Calculated properties

TASK on r2SCAN+rVV10 geometries run on a shorted capacitor of tetragonal (P4mm) BaTiO3 (001) between SrO-ended SrRuO3(001) electrodes, 17 cation planes thick, ending in TiO2, cubic perovskite SrRuO3 strained to fit the film, abrupt single-domain model, with Al in place of all the outermost cations at its top interface, polarized toward the top interface, reached by spontaneous reversal from the opposite polarity (remark: the same calculation in HSE06 missed its lab check; sensitive to spin) finished: electron injection barrier at the electrode from which the polarization points away = 1.62 eV, electron barrier height for polarization directed toward the interface = 1.67 eV, hole Schottky barrier height with polarization pointing away from the interface = 1.00 eV, hole barrier height for polarization directed toward the interface = 0.96 eV
TASK on r2SCAN geometries run on F-43m InP containing 3.1×10²⁰ cm⁻³ of S_P defects (1.56% of P sites), neutral dopants in a periodic supercell, lattice constants fixed at the undoped r2SCAN+rVV10 values, without SOC (remark: the same calculation in HSE06 missed its lab check) finished: calculated change in the gap between the host-like VBM and CBM on doping = -0.051 eV
PBEsol ΔSCF on HSE06 geometries run on all-amorphous HfO2-on-Al2O3 stack, O atom (bonded to 1 Al at 1.84 Å and 3 Hf at 2.07 to 2.46 Å; 0.5 Å into the amorphous HfO2 from the interface) in a stack (remark: atoms' shifts narrowly missed their lab check; one small model of the interface) finished: O 1s binding energy shift relative to the average inside the amorphous HfO2 = 0.56 eV, ΔEB(O 1s, initial state) relative to the amorphous HfO2 interior mean = 0.23 eV, final-state term of ΔEB(O 1s) relative to the mean line inside the a-HfO2 = 0.33 eV
HSE06 on r2SCAN geometries run on InGaZnO4 in the amorphous phase, O atom (bonded to 1 In, 1 Ga and 2 Zn; 2.97 Å from the defect) at interstitial H (charge -1; as H on metal; nearest metals Ga at 1.7 Å, Zn at 1.7 Å, Ga at 3.0 Å, In at 3.3 Å and Ga at 3.4 Å) (remark: such values missed their lab check; a learned potential made the glass; the structure isn't a minimum in HSE06; usually not the lowest form at this charge) finished: ¹⁷O C_Q = -2.89 MHz
LAK on r2SCAN geometries run on amorphous In-Ga-Zn oxide (In:Ga:Zn = 1:2:1), In atom (neighbours O at 2.05, 2.09, 2.17, 2.17 and 2.28 Å; nearest metal In at 2.92 Å; 2.22 Å from the defect) at an O vacancy (charge +1; the missing O was bonded to 3 In; nearest metals In at 2.0 Å, In at 2.2 Å, In at 2.8 Å, Ga at 3.3 Å and Ga at 3.9 Å) (remark: a learned potential made the glass; this form is never the stable one in HSE06) finished: s-channel spin population in the atom's projector augmented-wave sphere = 0.035 electrons, np↑ − np↓ within the atomic PAW sphere = 0.042 electrons, d contribution to the atomic spin moment inside the PAW sphere = 0.011 electrons
HSE run on sapphire (Al2O3), H interstitial adjacent to a vacancy on the O sublattice, most favourable atomic arrangement for each defect charge (remark: not checked against measurements) finished: relaxation volume in charge state -1 with the Fermi level at the valence band maximum = 4.6 Å^3, ΔV_rel (q = -1, EF = EC) = -3.6 Å^3, ∂E^f/∂ε_biax, (001) plane, tensile ε > 0, q = -1, EF = VBM = -285 meV/%, rate of change of the formation energy with uniaxial-stress tensile strain along [100], q = -1, Fermi energy at the valence band edge, lowest value over orientations = -160 meV/%, maximum strain derivative of the defect formation energy over orientations, uniaxial tension along [100], charge state -1, Fermi level at the VBM = -15 meV/%
rev-vdW-DF2 run on Al(CH3)2Cl2* → Al(CH3)Cl2* + CH3* on Al/Co-terminated CoAl(110) (remark: this method puts whole depositions too far uphill; a bond is so stretched that an adsorbate may be little more than its pieces; a pose with a barely broken bond is lower) finished: reaction energy with each species adsorbed separately = -0.06 eV
ωB97M-V//ωB97X-D3(BJ) run on gaseous YCl3(PH3), name: trichloro(phosphine)yttrium finished: Cl 3p character of the vertically ionized orbital = 100 %, root-mean-square radius of the orbital emptied on vertical ionisation = 2.6 Å
r²SCAN run on monoclinic HfO2 in P21/c, interstitial N, charge -1, on the O site with 3 Hf at 2.04 to 2.14 Å, atom: Hf with 1 N at 2.09 Å and 7 O at 2.10 to 2.30 Å, 2.1 Å from the defect finished: net Bader charge on Hf in the ground state = 2.60 e, Bader charge difference Δq of Hf (defective minus pristine crystal) = -0.05 e
r2SCAN-D4//ωB97X-D3(BJ) run on gas-phase EI fragmentation pathway TiClBr3 + e⁻ → TiClBr2 + Br⁺ + 2e⁻ (remark: not checked against measurements) finished: thermodynamic energy threshold E_thr at 0 K = 15.33 eV
transition-state theory on r2SCAN+rVV10 (no better than guessing on published processes) run on bare molybdenum(110) versus amorphous Al2O3, OH coverage 7.2 nm⁻², initial uptake of trimethylgallium after the inhibitor aniline (100 Pa; a full layer wherever it stays), precursor gas at 10 Pa (remark: this method missed its lab check on sticking probabilities; first steps on ideal surfaces, not a film's selectivity; one patch of a glass that a learned potential made; the slab has a lower form; this approach missed its lab check on selectivity) finished: base-10 logarithm of the uptake rate on Mo(110) relative to Al2O3 at 150 °C = -14.6
ωB97M-V//ωB97X-D3(BJ) run on gas-phase DEA pathway from MoF5(NCO) to the fragment anion NCO⁻ and its neutral counterpart MoF5 (remark: not checked against measurements; far from the other functionals) finished: thermodynamic energy threshold E_thr at 0 K = -1.30 eV
scalar-relativistic r2SCAN run on an isolated pair of neutral Be and Ga atoms, lowest electronic state found, spin-unrestricted finished: ⟨S²⟩ at 1.4 Å = 3.76, ⟨S²⟩ at 1.5 Å = 3.76, ⟨S²⟩ at 1.6 Å = 3.76, ⟨S²⟩ at 1.8 Å = 3.76, ⟨S²⟩ at 2 Å = 1.02, ⟨S²⟩ at 2.2 Å = 0.97
HISS run on substitutional nitrogen impurity (N_O) in amorphous In-Ga-Zn-O of composition In:Ga:Zn = 3:1:2, O site, d(In–O) = 2.03, 2.05, 2.08 Å in the defect-free cell, EF = E_CBM, chemical potentials from ½N2 and ½O2 (remark: a learned potential made the glass; not checked against measurements, and a related check on crystals missed; a single hole may be bound too weakly; one site in one model) finished: E^f (q = 0) = 4.73 eV
r2SCAN+rVV10 run on MeNH2 adsorbed on bare CoSi2(111), ending in a Si-Co-Si trilayer, molecularly adsorbed at 0.91 per nm² (remark: not checked against measurements) finished: adsorption energy, negative when adsorption is favourable = -1.48 eV
CCSD(T)//PBE0-D3(BJ) run on the gas-phase reaction Ti(C5Me5)(OMe)3 → Ti(C5Me5)H(OMe)2 + HCHO (remark: not checked against measurements) finished: enthalpy of activation at 298 K (one step) = 226.2 kJ mol⁻¹
r2SCAN-D4//ωB97X-D3(BJ) run on gas-phase dissociative ionization e⁻ + NMe2Pr → CH3NCH2CH2CH3 + CH3⁺ + 2 e⁻, parent molecule: N,N-dimethylpropylamine finished: thermodynamic energy threshold E_thr at 0 K = 13.00 eV
HSE06 on r2SCAN geometries run on a-InGaO (In:Ga = 3:1), O atom (bonded to 3 In and 1 Ga at 1.85 to 2.30 Å), quenched structure 4, no defects (remark: such values missed their lab check; a learned potential made the glass) finished: ¹⁷O C_Q = 2.49 MHz
B3LYP-D4/C-PCM run on first intermediate of aqueous Si-N bond cleavage by H2O, assisted by H2SO4, in Si(OH)3-NH2 (silicon nitride cluster model), 3 further explicit waters, etchant at 1 mol/L, its parts already together, associative path; at this point: adduct finished: length of the Si–N bond to the leaving group = 1.927 Å
r2SCAN+rVV10//rev-vdW-DF2 run on HBr adspecies on the Si termination of Mo5Si3(110) (remark: the same calculation in rev-vdW-DF2 missed its lab check) finished: surface binding energy of the adsorbate, Eb (negative if bound) = -0.31 eV
r²SCAN run on HfO2 (Pca2₁) doped with Ti at 12.5% of the cation sublattice, (111) film, -2% biaxial strain, Hf28Ti4O64 SQS cell, single domain, axis 1 = long axis, axis 3 ∥ P (fluorite reference) (remark: not checked against measurements) finished: second-order elastic constant C44 = 94 GPa, second-order elastic constant C55 = 97 GPa, second-order elastic constant C66 = 140 GPa
HSE run on ferroelectric LiTaO3 in R3c, interstitial Zn, with the pure elements as reservoirs (remark: a lower state may be missing; the guest may have taken a host atom's site; not checked against measurements) finished: defect formation enthalpy with the Fermi energy at midgap = -0.92 eV, preferred defect charge q with the electron chemical potential at mid-gap = 2 e, E_form at the VBM (q = +2) = -6.41 eV
ωB97X-D3(BJ) run on gaseous [(ZnCl2)2]⁻, doublet, rearranged, anion of: zinc dichloride dimer finished: internuclear separation R(Zn–Zn) = 2.778 Å, shortest zinc–chlorine distance = 2.185 Å
r2SCAN ΔSCF run on tetragonal SrTiO3 in I4/mcm, F atom occupying an O lattice site, charge +1, on the O site with 2 Ti at 1.96 Å and 4 Sr at 2.67 to 2.85 Å, atom: Sr with 11 O at 2.66 to 2.86 Å and 1 F at 2.67 Å, 2.7 Å from the defect (remark: such values missed their lab check, which had only other elements) finished: change in strontium 3d binding energy from its perfect-crystal value = 0.12 eV, Sr 3d BE shift due to initial-state effects, relative to the perfect lattice = 0.09 eV, ΔEB(Sr 3d) due to final-state effects (vs. the pristine host) = 0.03 eV
ωB97X-D3(BJ) run on gaseous RhH(MeCp)(NH2) finished: permanent dipole moment = 2.43 D
HSE06 on r2SCAN geometries run on amorphous In-Ga-Zn oxide (In:Ga:Zn = 2:1:3), O atom (bonded to 1 In, 1 Ga and 2 Zn at 1.85 to 2.38 Å), defect-free, quenched sample 2 (remark: such values missed their lab check; a learned potential made the glass; the sign means little, as η is near 1) finished: ¹⁷O C_Q = 3.45 MHz
PBEsol + Boltzmann transport with a constant mean free path run on tetragonal SrAg2Ge2 in I4/mmm, relaxed using the r2SCAN functional (remark: not checked against measurements) finished: Δρ⊥/ρ0 (orbital, averaged over three axes, Bλ = 100 T·nm) = 0.80 %, Δρ⊥/ρ0 (orbital, averaged over three axes, Bλ = 1000 T·nm) = 24 %, relative resistivity change from orbital motion in a longitudinal magnetic field, averaged over three axes at Bℓ = 100 T nm = 0.29 %, relative resistivity change from orbital motion in a longitudinal magnetic field, averaged over three axes at Bℓ = 1000 T nm = 10 %
RPBE on rescaled r2SCAN geometries run on tetragonal TiAl in P4/mmm, B bound to the Ti vacancy, 4 Ti and 8 Al around the boron atom (remark: not checked against measurements; run without spin, though r2SCAN would give the crystal moments; it has a very soft mode at the vacancy, so its vibrations are rough) finished: trapping energy of interstitial boron at the vacancy (positive if trapping is favourable, including r2SCAN zero-point energy) = 0.21 eV
transition-state theory on optB88-vdW//r2SCAN+rVV10 run on amorphous SiO2 with 4.1 OH/nm², reaction [C2H3O2]* + CoCp2 → C5H5* + [C2H3O2]Co(C5H5) (CoCp2 = bis(cyclopentadienyl)cobalt) at a full inhibitor layer of acetic acid (bound by AcOH + OH* → C2H3O2* + H2O; 3.4 per nm²), 1.45 nm² surface unit cell, gas-phase pressure of 10 Pa (remark: not checked against measurements; a higher saddle may lie on the way; from a constrained structure, not a true saddle; one patch of a glass that a learned potential made; the slab has a lower form; with estimated vibrations) finished: log₁₀ of the net reaction rate per surface site (s⁻¹) at 150 °C, side reactions ignored = -9.8, log₁₀ of the net reaction rate per surface site (s⁻¹) at 250 °C, side reactions ignored = -8.2, log₁₀ of the net reaction rate per surface site (s⁻¹) at 350 °C, side reactions ignored = -7.1
rev-vdW-DF2//r2SCAN+rVV10 run on bare Ru(0001), reaction WF5* → WF4* + F* (further dissociation; following WF6 → WF5* + F*; the grafted W is bonded to three Ru of the surface), 1.01 nm² cell (remark: not checked against measurements) finished: activation energy = 0.14 eV, reverse activation energy = 0.37 eV, overall energy barrier (largest rise from any state to a later one) = 0.14 eV
transition-state theory on ωB97M(2)//ωB97M-V run on the gas-phase reaction Mo(O)Et4 → Mo(O)HEt3 + C2H4 (remark: not checked against measurements) finished: log10 of the high-pressure-limit unimolecular rate constant k∞ in s⁻¹ at 200 °C = 2.1, log10 of the high-pressure-limit unimolecular rate constant k∞ in s⁻¹ at 300 °C = 4.0, log10 of the high-pressure-limit unimolecular rate constant k∞ in s⁻¹ at 400 °C = 5.3
HSE06 on r2SCAN+rVV10 geometries run on Ba-substituted polar orthorhombic ZrO2 with Ba on 3.12% of cation sites and 1.56% of the O sites vacant to compensate it, (111) film, εxx = εyy = -1%, single SQS cell (Zr31BaO63), lowest unconstrained switching pathway found, 32 f.u. switched (remark: not checked against measurements) finished: polarisation switching barrier = 37.5 meV per formula unit